1. Ni4Ti2ZrAs4 [Pm]: r²SCAN formation energy -0.8 eV/atom
2. Al3Sr2Si [R-3m]: r²SCAN colour CIELAB (L*) 82, colour CIELAB (a*) 1, colour CIELAB (b*) 4, colour CIELAB (C*) 5